Calculated properties

[LAK on r2SCAN geometries] amorphous InGaZnO4 of low density (5.24 g/cm³), O atom (bonded to 1 In, 1 Ga and 1 Zn; to 1 In and 2 Ga without the defect; 3.88 Å from the defect) at interstitial H (charge +1; as a hydroxyl; nearest metals Ga at 2.4 Å, Ga at 2.5 Å, Zn at 2.9 Å, Zn at 3.1 Å and Ga at 3.2 Å) (remark: such values missed their lab check; a learned potential made the glass): C_Q(¹⁷O) = 2.90 MHz
[HSE06 on r2SCAN geometries] a-In–Ga–Zn–O with cation ratio In:Ga:Zn = 1:1:2, O atom (bonded to 1 In, 1 Ga and 1 Zn; 2.82 Å from the defect) at an O vacancy holding two H (charge 0; as two H on metals; the missing O was bonded to 2 In and 2 Zn; nearest metals Zn at 1.8 Å, In at 2.2 Å, In at 2.4 Å, Zn at 3.0 Å and Ga at 3.4 Å) (remark: such values missed their lab check; a learned potential made the glass): C_Q(¹⁷O) = 3.18 MHz